We ran DFT-r2SCAN on BaSnSi3O9 (space group P-6c2) and found that its mean force-constant self-term for Ba is 76 N/m, its mean force-constant self-term for Sn is 473 N/m, its mean force-constant self-term for Si is 751 N/m and its mean force-constant self-term for O is 336 N/m.
We ran r2SCAN+U on La2ZnVO6 (space group P21/c) and found that its mean force-constant self-term for La is 175 N/m, its mean force-constant self-term for Zn is 141 N/m, its mean force-constant self-term for V is 349 N/m and its mean force-constant self-term for O is 159 N/m.